Simulation summary

According to RPBE, the (112) symmetric tilt grain boundary about the [1-10] axis in θ-CuAl2, with Ru replacing Cu (1.21 solutes per nm² of boundary) (remark: not checked against measurements; may include another fault beside the boundary; a lower structure may exist) has a segregation energy at the most favorable site relative to the corresponding bulk CuAl2 site, negative if segregating of -0.82 eV.